Computed values

MgPdTe in F-43m; LDA; DOS near E_F (about ±0.2 eV) 0.104 states/eV per atom
BeCdHgSe3 in P3m1; r2SCAN; lowest optical phonon frequency at Γ (imaginary shown as negative) 22.84 1/cm
Ag3SnF7 in Cm, at 4 GPa; PBEsol (remark: doubtful); cell length a 7.682 angstrom; shortest Ag nearest-neighbour distance 2.308 angstrom
Hg4CdSeTe4 in R3m; r²SCAN+rVV10; theoretical E_gap 0.00 eV
La-Cu-Ni compound La₆CuNi₃ in Amm2; MACE-MPA-0 (machine-learned potential) (remark: doubtful: the cell and its end members may not have kept one structure); mixing enthalpy with respect to I4/mmm La₃Cu₂ and I4/mmm La₃Ni₂ 3.757 meV per atom
In2GaAlSb4 in I-4; r²SCAN+SOC; theoretical E_gap 0.37 eV
SnHfSiGeO7 in P1, -3.6% uniaxial strain along [001]; r2SCAN; cell length a 4.817 angstrom; b-axis lattice constant 5.594 angstrom; c-axis lattice parameter 5.427 angstrom; density 5.978 g/cm³; avg. NN distance r_NN 1.762 angstrom; shortest O nearest-neighbour distance 1.629 angstrom
CdGaSSb in R3m; HSE06; theoretical E_gap 0.89 eV
BaSr₃Bi₂O (barium strontium bismuth oxide) in Immm; PBEsol+D3 (remark: doubtful: the cell and its end members may not have kept one structure); mixing enthalpy with respect to I4/mmm Ba₄Bi₂O and I4/mmm Sr₄Bi₂O 54.80 meV per atom
B₆Ga₂N₅P₃ in P3m1; HSE06; theoretical lowest direct bandgap 1.201 eV; orientationally averaged effective hole mass (harmonic average) 0.365 m_e
LaYO3 in P3m1, -2.25% biaxial strain in the (0001) plane; PET-OMat-S (machine-learned potential); energy relative to the unstrained structure 12.27 meV per atom; mean in-plane stress σ_∥ (positive = tensile) -5.859 GPa
As₂CaMg₃N₆ in P1; r2SCAN; cell length a 5.075 angstrom; b-axis lattice constant 5.883 angstrom; c-axis lattice parameter 5.891 angstrom; density 3.776 g/cm³; avg. NN distance r_NN 1.898 angstrom